GGA-PBEsol run on Ti3V2N4 (C2/m), at 4 GPa finished: B0 = 274 GPa